Computed values

r²SCAN+rVV10 run on trigonal Cl6MnNi [No. 162], neutral Cl_i, periodic cell with 24 atoms finished: net spin moment of the cell = 16 μB, largest spin moment on one atom = 3.659 μB
HSE03 run on cubic HfPdRhSn(110) slab [No. 216], 9.2 Å thick layer finished: theoretical band gap = 0.00 eV
HSEsol run on rhombohedral FeLa(11-20) slab [No. 166], 3.9 Å thick layer (remark: doubtful: the result may owe much to the strain of another method's geometry) finished: largest spin moment on one atom = 2.490 μB
SOGGA run on monoclinic AsSb2Te6Tl3 [No. 12] finished: volume = 30.7 Å³/atom
HSE06 run on tetragonal Al3Zr2(110) slab [No. 83], 9.4 Å thick layer finished: work function = 3.60 eV
LDA run on GeO, sheet finished: theoretical widest gap near the Fermi level = 2.765 eV, theoretical gap between filled and empty levels = 2.765 eV
r2SCAN run on orthorhombic Ca3N3V [No. 63], Sn_V, 1/4 substitution finished: theoretical widest gap near the Fermi level = 0.317 eV, theoretical gap between filled and empty levels = 0.203 eV
LDA run on Ga4P2SbAs [Pm] finished: formation energy = -0.26 eV/atom
PBEsol run on Zr3FeAl3Si2 [P-62m] finished: bulk modulus = 140 GPa
PBEsol run on BaCuMnSe3 [Cmcm] finished: formation energy = -0.87 eV/atom
PBEsol run on monoclinic Ge2LaPt [No. 11], neutral V_La, 32 atoms per supercell, pure elements as reference (remark: doubtful) finished: formation energy = 4.59 eV
PET-MAD-S 1.6 (machine-learned potential) run on tetragonal CaCl3Rb(100) slab [No. 127], 11.1 Å thick layer finished: surface energy = 0.30 J/m2
r²SCAN+SOC run on Pt7AlGe2 [I4/mmm] finished: density of states within about 0.4 eV of the Fermi level = 0.417 states/eV per atom
PBEsol run on CaCu2O3 [Pmmn] finished: density of states within about 0.4 eV of the Fermi level = 0.282 states/eV per atom
r2SCAN run on rhombohedral Ca2Si2SrZn2(11-20) slab [No. 166], 10.4 Å thick layer finished: work function = 3.30 eV
r²SCAN+rVV10 run on orthorhombic In2MgRu [No. 63], Ag_Ru, 1/6 substitution finished: density of states within about 0.4 eV of the Fermi level = 0.433 states/eV per atom
r2SCAN run on Hf2NiGe2 [C2/m], (010) surface, 5.9 Å film finished: surface energy = 2.20 J/m2
PET-OMat-S (machine-learned potential) run on V6RhPd [Pm-3], neutral C interstitial, 32-atom cell, from the pure elements finished: formation energy = 1.04 eV
r2SCAN run on monoclinic ordered Ga0.375Al0.625As [No. 8] finished: lattice constant a = 13.90 Å, lattice constant b = 8.025 Å, lattice constant c = 6.950 Å
r²SCAN+D4 run on hcp Ca [P63/mmc], (0001) surface, 9.6 Å film finished: work function = 3.10 eV [lab value: Ca (Fm-3m): work function 2.9 eV (approximate)]
PET-OMat-S (machine-learned potential) run on monoclinic GaNSiSr2 [No. 11] finished: formation energy = -0.61 eV/atom
LDA run on tetragonal CdIr8Mo23 [No. 119] finished: density of states within about 0.4 eV of the Fermi level = 0.986 states/eV per atom
optB88-vdW run on cubic NbSi(001) slab [No. 198], 5.0 Å thick layer (remark: doubtful: it includes the strain energy of another functional's geometry) finished: surface energy = 2.05 J/m2
HSE06 run on Hf2InN [P63/mmc], neutral Hf-on-In antisite, 32-atom cell, from the pure elements (remark: doubtful: it includes the strain energy of another functional's geometry) finished: formation energy = 0.77 eV